Simulation summary

[TPSSh] BeCdO2 (space group I-42d), at 4.5 GPa: calculated E_gap = 2.39 eV
[AM05] BaLaNi2As2 (space group P-3m1): calculated E_gap = 0.00 eV